Calculations on HNEt2 adsorbed on Si(100)-(2×1), with one OH and one H on each dimer, and every OH on the same side of the row (molecular adsorption, coverage 0.85 nm⁻²) with r2SCAN+rVV10 (remark: not checked against measurements) yield an adsorption energy (negative if bound) of -0.92 eV. Calculations on CH4 adsorbed on hydroxylated monoclinic HfO2(-111), with 2.3 terminal OH, 2.3 bridging OH and 2.3 H2O per nm² (molecular adsorption, coverage 0.76 nm⁻²) with rev-vdW-DF2//r2SCAN+rVV10 (remark: not checked against measurements) yield an adsorption energy (negative if bound) of -0.17 eV. With r2SCAN+rVV10//rev-vdW-DF2, we obtain for CH3CH2NHCH3 on the (111) surface of rhodium (remark: the same calculation in rev-vdW-DF2 missed its lab check; the slab's lower magnetic state isn't used) an adsorption energy (negative if bound) of -1.66 eV and a formation energy (against CH4(g), NH3(g) and H2(g)) of 1.08 eV. With HSE06-D3//r2SCAN+rVV10, we obtain for (N,N'-diisopropylacetamidinato)copper dimer adsorbed on α-cristobalite SiO2(101) with 4.9 single silanols per nm² (molecular adsorption, coverage 0.61 nm⁻²) (remark: the same calculation in r2SCAN+rVV10 missed its lab check) an adsorption energy (negative if bound) of -1.75 eV. With RPBE//rev-vdW-DF2, we obtain for HN(CH3)2 on the (111) surface of copper (remark: the same calculation in rev-vdW-DF2 missed its lab check) an adsorption energy (negative if bound) of -0.06 eV and a formation energy (against CH4(g), NH3(g) and H2(g)) of 2.13 eV. Calculations on O2 adsorbed on Ru(0001) precovered with 2.0 tmm per nm² (1.02 nm² cell, tmm: trimethylenemethane) with rev-vdW-DF2 (remark: this method missed its lab check on clean surfaces; an adsorbed state may be short-lived; it may split as it lands) yield an adsorption energy (negative if bound) of -2.42 eV. With RPBE, we obtain for MeOH adsorbed on Ir(111), with a quarter layer of O in fcc hollows (2×2) (molecular adsorption, coverage 0.98 nm⁻²) (remark: not checked against measurements) an adsorption energy (negative if bound) of -0.21 eV. With RPBE-D3//r2SCAN+rVV10, we obtain for trimethyl(pyrrolidino)silane adsorbed on hydroxylated α-Al2O3(0001), with 15.3 bridging OH per nm² (molecular adsorption, coverage 0.73 nm⁻²) (remark: not checked against measurements) an adsorption energy (negative if bound) of -0.95 eV. With RPA+rSE@PBEsol//r2SCAN+rVV10, we obtain for ZnEt2 adsorbed on bare monoclinic ZrO2(-111) (molecular adsorption, coverage 0.75 nm⁻²) (remark: not checked against measurements) an adsorption energy (negative if bound) of -1.63 eV. Calculations on NH3 on the (110) surface of tungsten with optB88-vdW//rev-vdW-DF2 (remark: the same calculation in rev-vdW-DF2 missed its lab check) yield an adsorption energy (negative if bound) of -1.20 eV. With RPBE-D3//r2SCAN+rVV10, we obtain for the N adatom on H-terminated Ge(100)(2×1), both atoms of each dimer bearing one H (0.78/nm² coverage) (remark: not checked against measurements; at best metastable, as a reacted form is lower in r2SCAN+rVV10; a bond of the surface opens) an adsorption energy (negative if bound) of -3.43 eV and an adsorption energy (against half a free N2 molecule) of 1.63 eV. With RPBE-D3//r2SCAN+rVV10, we obtain for Si2H6 on an amorphous InGaZnO4 film surface with [OH] = 6.9 nm⁻² (molecular adsorption, coverage 0.86 nm⁻²) (remark: not checked against measurements; one small patch, and a learned potential made the glass; the surface is metastable, as it has a lower form; at best metastable, as a reacted form is lower in r2SCAN+rVV10) an adsorption energy (negative if bound) of -0.45 eV.